orthorhombic NiCuAg8 [No. 65], (001)-plane biaxial strain: +1.5%
functional: HSE06 hybrid DFT
volume: 16.5 Å^3/atom

orthorhombic Cd7S4Te3 [No. 44]
functional: SOGGA
volume: 28.2 Å^3/atom

tetragonal Ni2HfP2 [No. 139]
functional: MACE-MPA-0 (machine-learned potential)
volume: 12.9 Å^3/atom

orthorhombic Ga2Ru [No. 70], at 9 GPa
functional: DFT (PBEsol)
volume: 13.3 Å^3/atom